{"formula": "monoclinic ordered PdGe0.5Si0.5 (100) surface", "sg": "P2_1, no. 4", "case": "film thickness 9.8 Å", "xc": "r2SCAN+rVV10", "electronic DOS in a window of about ±0.2 eV centered on the Fermi energy [states/eV per atom]": 0.295}
{"formula": "tetragonal PtSi2Zr2 (100) surface", "sg": "P4/mbm, no. 127", "case": "film thickness 9.5 Å", "xc": "v2-sregTM", "electronic DOS in a window of about ±0.2 eV centered on the Fermi energy [states/eV per atom]": 0.533}
{"formula": "rhombohedral S2Sc3 (11-20) surface", "sg": "R-3m, no. 166", "case": "film thickness 7.1 Å", "xc": "r2SCAN meta-GGA", "electronic DOS in a window of about ±0.2 eV centered on the Fermi energy [states/eV per atom]": 0.844}
{"formula": "tetragonal Cu3Zr4 (100) surface", "sg": "I4/mmm, no. 139", "case": "film thickness 8.0 Å", "xc": "r2SCAN meta-GGA", "electronic DOS in a window of about ±0.2 eV centered on the Fermi energy [states/eV per atom]": 0.908}